We ran r2SCAN+rVV10 on HfTeSe2 [P21/m] and found that its magnetic moment per atom is 0.00 μB/atom.
When NiCs2I4 [#63] is calculated with r2SCAN+rVV10, the max. atomic moment is 1.41 μ_B, the J_s is 0.00 T and the ferromagnetic stabilization energy relative to the lowest competing magnetic order is -21 meV per magnetic atom.
We ran r2SCAN+rVV10 on spinel In2MgSe4 and found that its theoretical E_g (direct) is 1.51 eV.
When Zn3Al2S6 [R3] is calculated with r2SCANh, the mean atomic volume is 20.7 Å3/atom.
When Cs3MnCl5 [I4/mcm] is calculated with PBE, the magnetic moment per atom is 0.00 μB/atom.
We ran r2SCAN+rVV10 on Zn3Ba2As2O2 [#139] and found that its theoretical band gap is 0.61 eV.
We ran r2SCAN+rVV10 on InMgLuSrSe5 [#36] and found that its shear modulus is 29 GPa and its modulus of elasticity is 75 GPa.
When In2NiBa7 [#5] (non-spin-polarized) is calculated with r2SCAN, the mass density is 4.09 g/cc, the cohesive energy is 2.51 eV/atom and the electronic density of states at the Fermi level N(E_F) is 1.004 per eV per atom.
We ran r2SCAN on Cs2O7Cl [#44] (remark: the magnetic order is undecided) and found that its magnetic moment per atom is 0.10 μB/atom.
When Re4LiNa3O16 [#2] is calculated with DD-r2SCANH with spin-orbit coupling, the theoretical band gap is 8.51 eV.
When GaTaFe2 [#225] is calculated with r2SCAN, the shear modulus is 99 GPa and the modulus of elasticity is 246 GPa.
We ran r2SCAN on NbPtB [Cmcm] and found that its B_0 is 273 GPa.
When MnTlHI2 [#123] is calculated with r2SCAN+U+rVV10, the mass density is 6.25 g/cc.
We ran spin-polarised G0W0 from HSE06 on CrO [Cmcm] (start: HSE06) and found that its height of the lowest empty d state above the conduction band bottom from one-shot GW on top of HSE06 is 0.42 eV.
When KCu3NiO6 [R-3m] is calculated with r2SCAN (remark: the magnetic order is undecided), the max. atomic moment is 0.41 μ_B, the J_s is 0.13 T, the Fermi-level spin polarization magnitude is 100 % and the ferromagnetic stabilization energy relative to the lowest competing magnetic order is 0.0 meV per magnetic atom.
We ran r2SCAN on AlRe2W [#225] and found that its B_0 is 303 GPa.
When Dy2SeSCl2 [#25] is calculated with vdW-DF3-opt2 (remark: 4f moments left out), the magnetic moment per atom is 0.00 μB/atom.
We ran r2SCAN+rVV10 on BaZnSe2 [Pnma] and found that its magnetic moment per atom is 0.00 μB/atom.
When Co3Lu [#166] is calculated with r2SCAN, the formation energy from the elements is -0.16 eV/atom.
We ran r2SCAN on Pt2EuSb2 [#129] and found that its mass density is 11.36 g/cc, its E_compound − E_competing phases is 16 meV atom⁻¹, its cohesive energy is 4.59 eV/atom and its electronic density of states at the Fermi level N(E_F) is 0.60 per eV per atom.
When NiAs-type MnSe is calculated with r2SCAN+rVV10, the average altermagnetic spin splitting is 0.224 eV and the energy gain of the most stable altermagnetic configuration over the lowest non-altermagnetic one is 53.5 meV per magnetic atom.
When Sr3I6Br2 [C2/m] is calculated with HSE06, the theoretical band gap is 3.05 eV.
We ran r2SCAN+U+rVV10 on RuCrSr2O6 [#148] and found that its formation energy from the elements is -2.48 eV/atom.
When KAu(CN)2 [R-3m] is calculated with r2SCAN, the mass density is 3.97 g/cc, the E_compound − E_competing phases is 165 meV atom⁻¹ and the cohesive energy is 4.93 eV/atom. As measured, KAu(CN)2 (R-3) has a density of 3.45 g/cm³ (298 K).
When Sc2O2S [#194] is calculated with PBE, the B_0 is 139 GPa.
We ran r2SCAN on Pt3Zn2O8 [#160] and found that its theoretical E_g (direct) is 1.81 eV.
We ran r2SCAN on HfZrN3 [Pbam] and found that its formation energy from the elements is -1.54 eV/atom.
We ran HSE06 on K2O [#12] and found that its formation energy from the elements is -0.89 eV/atom. In experiments on K2O (Fm-3m), the formation enthalpy is -361.5 kJ/mol (298 K).
We ran r2SCAN on GaTl2Te3O12 [#166] and found that its max. atomic moment is 0.11 μ_B, its J_s is 0.05 T, its Fermi-level spin polarization magnitude is 97 % and its ferromagnetic stabilization energy relative to the lowest competing magnetic order is 8.1 meV per magnetic atom.
We ran PBE on PdMn3 [#221] and found that its max. atomic moment is 3.32 μ_B, its J_s is 0.61 T, its Fermi-level spin polarization magnitude is 80 % and its ferromagnetic stabilization energy relative to the lowest competing magnetic order is -301 meV per magnetic atom.
We ran r2SCAN0 on Rb2SnF6 [P-3m1] and found that its magnetic moment per atom is 0.00 μB/atom.
We ran r2SCAN+U on FeFrF3 [#40] and found that its mass density is 6.39 g/cc and its E_compound − E_competing phases is 10 meV atom⁻¹.